First-principles data

HSE06 gives InSnS3 (P-31m) a theoretical band gap of 1.00 eV.